a silicon dangling bond back-bonded to three oxygen atoms near the interface of SiO$_{2}$ with Si(110) (4.3 Å into the amorphous SiO2 from interface 2, total charge 0, reaction: Si• + HF → Si-F + H) was studied in RPBE (remark: one path at one site in one model; the released atom ends up bonded, not free; may include a change elsewhere in the stack; the reactants have a lower arrangement; not checked against measurements), where its activation barrier in the forward direction equals 0.07 eV.

Within LAK, A15 Mo3Si (space group Pm-3n) (remark: not checked against measurements) is found to have a ρ₀ × λ, isotropic constant electron mean free path of 9.52 ×10⁻¹⁶ Ω m².

Within RPBE//rev-vdW-DF2, the reaction AlCpI2* → AlI2* + (Cp)* on Al/Rh-terminated RhAl(110) (remark: close to its periodic image, so may depend on the cell's size; the barrier may be far too high, as the path may not begin at the reactant's lowest pose; only an estimate, as no saddle converged) is found to have a reaction barrier measured from the adsorbed reactant of 1.10 eV and an E$_{a}$,app (from the gas-phase reactant) of 0.12 eV.

Within ωB97M-V//r2SCAN+rVV10, the reaction Hf(acac)* + 3 F* → Hf vacancy + HfF3(acac)(g) at a top Hf atom (originally bonded to already come out onto the surface, 6.3 Å from its site, and has 6 F) on surface-fluorinated monoclinic HfO$_{2}$($\bar{1}$11) (F coverage: 18.3 atoms/nm²) (reconstructed surface, 1.31 nm² cell) (remark: not checked against measurements; the surface has many rebuilt forms, and lower ones may exist; the surface is metastable, as it has a lower form) is found to have a desorption energy of the etching product of 3.65 eV.